Simulation summary

crystal & space group & case & measured & method & remark & result \\
\hline
ReYNSeF$_2$ & #2 & - & - & r2SCAN+rVV10 & - & V/N 17.0 Å3/atom \\
NaLi5Ba3Fe3Al3As8P & Pmmn & - & - & r2SCAN & - & V/N 20.7 Å3/atom \\
V3Fe5Zn2 & Cm & - & - & r2SCAN & the magnetic order is undecided & largest local moment 2.66 μB; magnetization 0.71 T; Fermi-level spin polarization magnitude 16 % \\
Ba3Cu2O5 & P4/mmm & - & - & r2SCAN & - & mass per unit volume 6.28 g/cm³; E$_{compound}$ − E$_{competing}$ phases 165 meV per atom; cohesion energy 4.70 eV per atom \\
As$_2$O$_3$ & #199 & - & As2O3 (phase not stated): band gap 4.0 eV (approximate value) & r2SCAN & - & calculated E$_g$ 2.25 eV \\
Ga$_2$SrGeN$_4$ & #40 & - & - & r2SCAN & - & total magnetic moment per atom 0.00 μB per atom \\
MgSb$_2$S$_4$ & #55 & (110) surface plane & - & r2SCAN+rVV10 & - & ionization potential (IP) 5.82 eV \\
BaC2 & P42/mnm & - & BaC2 (I4/mmm): density 3.9 g/cm³ (X-ray density) & r2SCAN+rVV10 & - & mass per unit volume 3.66 g/cm³; E$_{compound}$ − E$_{competing}$ phases 130 meV per atom; cohesion energy 5.90 eV per atom \\
Ir$_3$Fe & #139 & (112) surface plane & - & r2SCAN & - & workfunction 5.23 eV \\
MnAuGe & Cmcm & - & - & r2SCAN & - & mass per unit volume 10.61 g/cm³; E$_{compound}$ − E$_{competing}$ phases 206 meV per atom; cohesion energy 3.53 eV per atom; DOS at the Fermi level 0.31 per eV per atom \\
VTi$_2$Mg$_3$N$_6$ & #12 & - & - & r2SCAN & - & total magnetic moment per atom 0.00 μB per atom \\
OsMn & #221 & - & - & r2SCAN & - & magnetic polarization (J = μ_0M) from r2SCAN 1.31 T \\
Ta$_7$LuO$_{19}$ & #188 & - & - & HSE06 & - & total magnetic moment per atom 0.00 μB per atom \\
Zr$_4$Sc$_2$O$_8$Se$_2$S & #156 & - & - & HSE06 & - & calculated lowest direct bandgap 2.21 eV; calculated band-gap energy (incl. SOC) 1.69 eV \\
Fe$_{11}$Mo$_3$Ti$_5$ & #187 & double counting: fixed, bands: pbesol, kelvin: 600 & - & PBEsol+DMFT at 600 K with a fixed double counting & - & minimum of the magnetic-ion character at the VBM and at the CBM (DMFT, 0 if gapless or if the gap is set by a wide band) 0.00 % \\
WMg$_3$O$_6$ & #14 & - & - & r2SCANh & - & total magnetic moment per atom 0.00 μB per atom \\